Crystal	Case	Method	Remark	Thermochemical threshold E_th(0 K) [eV]
the gas-phase dissociative ionization e⁻ + GaMe2Ph → GaMe2⁺ + Ph + 2 e⁻	-	CCSD(T)//ωB97X-D3(BJ)	not checked against measurements	9.80
reaction ReO2F3(g) + e⁻ → ReO2F2⁺(g) + F⁻(g) + e⁻	-	CCSD(T)//ωB97X-D3(BJ)	not checked against measurements; some of this molecule's thresholds have a large triples correction	10.04
gas-phase dissociative electron attachment e⁻ + Rh(iPr-amd)(C2H4) → Rh(C2H4) + iPr-amd⁻	iPr-amd: N,N'-diisopropylacetamidinato	B2GP-PLYP-D3(BJ)//ωB97X-D3(BJ)	not checked against measurements	1.47
the gas-phase dissociative electron attachment e⁻ + Fe(acac) → Fe + acac⁻	acac: acetylacetonato	CCSD(T)//ωB97X-D3(BJ)	not checked against measurements; a ground state's spin is unsure	0.82
gas-phase dissociative ionization e⁻ + Hf(NMe2)3(SMe) → Hf(NMe2)3⁺ + SMe + 2 e⁻	-	PBE0-D3(BJ)//ωB97X-D3(BJ)	not checked against measurements	9.26
gas-phase reaction e + Cr(C6H6)(CO)3 → CO⁺ + Cr(C6H6)(CO)2 + 2e	-	PBE0-D3(BJ)//ωB97X-D3(BJ)	not checked against measurements; the double hybrid and the other functionals disagree; a ground state's spin is unsure	15.97
the gas-phase ion-pair formation e⁻ + LaH(tBu)2 → LaH(tBu)⁺ (rearranged) + tBu⁻ + e⁻	-	r²SCAN-D4//ωB97X-D3(BJ)	not checked against measurements	7.26
gas-phase ion-pair formation e⁻ + SnCl3(SMe) → SnCl3⁻ + SMe⁺ (rearranged) + e⁻	-	B2GP-PLYP-D3(BJ)//ωB97X-D3(BJ)	not checked against measurements	6.52
gas-phase ion-pair formation e⁻ + MnCp(CO)(PH3) → Mn(CO)(PH3)⁺ + Cp⁻ + e⁻	-	ωB97M-V//ωB97X-D3(BJ)	not checked against measurements; a ground state's spin is unsure	7.34
the gas-phase dissociative electron attachment e⁻ + W(CO)4(py) → W(CO)3(py)⁻ + CO	py: pyridine	ωB97M-V//ωB97X-D3(BJ)	not checked against measurements	0.02
the gas-phase dissociative ionization e⁻ + Te(NH2)(NHtBu) → Te(NHtBu)⁺ + NH2 + 2 e⁻	-	r²SCAN-D4//ωB97X-D3(BJ)	not checked against measurements; a ground state's spin is unsure	9.47
gas-phase dissociative ionization e⁻ + BMe3(SMe2) → BMe3 + Me2S⁺ + 2 e⁻	-	CCSD(T)//ωB97X-D3(BJ)	not checked against measurements	8.98
gas-phase dissociative ionization e⁻ + MnCp(CO)2(NH3) → MnCp(CO)2⁺ + NH3 + 2 e⁻	-	B2GP-PLYP-D3(BJ)//ωB97X-D3(BJ)	not checked against measurements; a ground state's spin is unsure	8.77
gas-phase ion-pair formation e⁻ + TiCl3(NMe2) → TiCl3⁻ + NMe2⁺ (rearranged) + e⁻	-	PBE0-D3(BJ)//ωB97X-D3(BJ)	not checked against measurements	6.84
electron-attachment-induced cleavage of vapor-phase BH2(NiPr2) into neutral BH(NiPr2) and the atomic hydrogen anion	-	B2GP-PLYP-D3(BJ)//ωB97X-D3(BJ)	not checked against measurements	3.92
gas-phase ion-pair formation e⁻ + BMe2(CH2tBu) → BMe(CH2tBu)⁺ + CH3⁻ + e⁻	-	CCSD(T)//ωB97X-D3(BJ)	not checked against measurements	10.05
gas-phase ion-pair formation e⁻ + ScCl3(NHMe2) → ScCl2(NHMe2)⁺ + Cl⁻ + e⁻	-	CCSD(T)//ωB97X-D3(BJ)	not checked against measurements	7.89
gas-phase ion-pair formation e⁻ + V(NMe2)4 → V(NMe2)3⁻ + NMe2⁺ (rearranged) + e⁻	-	ωB97M-V//ωB97X-D3(BJ)	not checked against measurements	8.00
gas-phase dissociative ionization e⁻ + IrCp(NCMe) → IrCp + MeCN⁺ + 2 e⁻	NCMe: acetonitrile	B2GP-PLYP-D3(BJ)//ωB97X-D3(BJ)	not checked against measurements	15.32
gas-phase dissociative ionization e⁻ + BMe2(Me-amd) → BMe(Me-amd) + CH3⁺ + 2 e⁻	Me-amd: N,N'-dimethylacetamidinato	CCSD(T)//ωB97X-D3(BJ)	not checked against measurements	13.26
gas-phase dissociative ionization e⁻ + CuCp(C2H4) → Cu(C2H4)⁺ + Cp + 2 e⁻	-	CCSD(T)//ωB97X-D3(BJ)	not checked against measurements; a large triples correction	10.13
gas-phase dissociative electron attachment e⁻ + W(vtms)(CO)4 → W(vtms)(CO)3⁻ (rearranged) + CO	vtms: vinyltrimethylsilane	B2GP-PLYP-D3(BJ)//ωB97X-D3(BJ)	not checked against measurements	0.11
the gas-phase ion-pair formation e⁻ + RuCpEt → RuCp⁺ + C2H5⁻ + e⁻	-	CCSD(T)//ωB97X-D3(BJ)	not checked against measurements; some of this molecule's thresholds have a large triples correction	9.18
gas-phase ion-pair formation e⁻ + TaCl4(Me-amd) → TaCl4⁺ + Me-amd⁻ + e⁻	Me-amd: N,N'-dimethylacetamidinato	B2GP-PLYP-D3(BJ)//ωB97X-D3(BJ)	not checked against measurements	9.68
gas-phase ion-pair formation e⁻ + Cu(nacnac)(NCMe) → Cu(NCMe)⁻ (as loosely held pieces) + nacnac⁺ (rearranged) + e⁻	NCMe: acetonitrile, nacnac: N,N'-dimethyl-2,4-pentanediiminato	r²SCAN-D4//ωB97X-D3(BJ)	not checked against measurements	7.82
gas-phase dissociative electron attachment e⁻ + Zr(SiMe3)(OMe)3 → Zr(SiMe3)(OMe)2⁻ + OCH3	-	ωB97M-V//ωB97X-D3(BJ)	not checked against measurements; a ground state's spin is unsure	4.66
the gas-phase dissociative ionization e⁻ + RuH(hfac)(CO)2 → RuH(hfac)(CO)⁺ + CO + 2 e⁻	hfac: hexafluoroacetylacetonato	ωB97M-V//ωB97X-D3(BJ)	not checked against measurements; far from the other functionals	10.65
gas-phase dissociative electron attachment e⁻ + MgCp(tBu) → MgCp + tBu⁻	-	B2GP-PLYP-D3(BJ)//ωB97X-D3(BJ)	not checked against measurements	2.22
gas-phase dissociative ionization e⁻ + Mo(C2Me2)(CO)5 → Mo(CO)5 + MeC≡CMe⁺ + 2 e⁻	C2Me2: 2-butyne	r²SCAN-D4//ωB97X-D3(BJ)	not checked against measurements	10.12
gas-phase dissociative ionization e⁻ + Ti(vinyl)(NMe2)3 → Ti(NMe2)3 + C2H3⁺ + 2 e⁻	-	B2GP-PLYP-D3(BJ)//ωB97X-D3(BJ)	not checked against measurements	11.97
the gas-phase dissociative electron attachment e⁻ + Hf(NMe2)3(OSiH3) → Hf(NMe2)3 + SiH3O⁻	-	B2GP-PLYP-D3(BJ)//ωB97X-D3(BJ)	not checked against measurements	3.11
the gas-phase dissociative ionization e⁻ + Zn(dmp)2 → Zn(dmp) + dmp⁺ (rearranged) + 2 e⁻	dmp: 3-dimethylaminopropyl	r²SCAN-D4//ωB97X-D3(BJ)	not checked against measurements	8.21